1. LaPtAs in Cmcm: optB86b-vdW DOS within ~0.4 eV of EF 0.384 states/eV per atom
2. Ti2TaSn in P4/mmm: HSE (remark: without LO-TO splitting) highest optical phonon frequency at Γ 257 1/cm
3. HgZn3Te3S in Cm: WC formation energy from the elements -0.32 eV/atom
4. CsRbK2CdAs2 in R3m: GGA-PBEsol (remark: without LO-TO splitting) highest optical phonon frequency at Γ 257 1/cm
5. ordered Sn0.5Si0.5Pb in R3m: r²SCAN (remark: doubtful: the cell and its end members may not have kept one structure) energy of mixing ΔE_mix (reference states: SnSi3 and SnPb3, both in space group R3m) 151.8 meV per atom
6. Ti2WIn in P4/mmm: HSE C13 104.1 GPa, C33 199.2 GPa, C44 71.49 GPa, Poisson's ratio from the Hill-averaged bulk and shear moduli 0.291, longitudinal wave velocity of the polycrystalline aggregate 5.117 km/s, transverse sound velocity vt of the polycrystalline aggregate 2.780 km/s
7. TiWCoCu in Pmmm, -1% uniaxial strain along [001]: optB88-vdW DOS within ~0.2 eV of EF 0.924 states/eV per atom, average vF 3.637 10⁵ m/s
8. BaAgAuS2 in Cmme: B1WC calculated minimum vertical band gap 1.677 eV
9. NaAgGa2O4 in R-3m, SL with (m, n) = (1, 1): rMGGAC calculated Eg 0.68 eV
10. AlLaZnIn2 in I4mm: SevenNet-0 (machine-learned potential) modulus of rigidity (Hill average) 10.63 GPa, polycrystalline Young's modulus (Hill) 29.91 GPa, C11 66.22 GPa, C12 46.07 GPa, C13 47.05 GPa, C33 69.45 GPa
11. TiCoAl in I4mm, -1.5% strain along [001], no Poisson relaxation: HSE calculated Eg 0.00 eV
12. Cu2SiS3 in Cmc21, +2% [100] uniaxial strain: r²SCAN unit-cell edge length a 11.13 angstrom, b lattice parameter 6.303 angstrom, cell length c 6.022 angstrom, density 3.952 g/cc, average nearest-neighbor distance 2.176 angstrom, min. Si–1NN distance 2.104 angstrom [observed: Cu2SiS3 (high-temperature form, Cmc21): a = 3.684, c = 6.004 Å (298 K, on the paper's own axes); unstrained Cu2SiS3 (high-temperature form, Cmc21): density 3.81 g/cm³]